{"compound": "Hf4CN2", "space_group": "No. 67", "system": "-1.6% biaxial strain in the (001) plane", "method": "PBEsol", "density of states within about 0.4 eV of the Fermi level [states/eV per atom]": 0.466, "energy relative to the unstrained cell [meV/atom]": 9.355, "mean in-plane stress, positive in tension [GPa]": -7.060}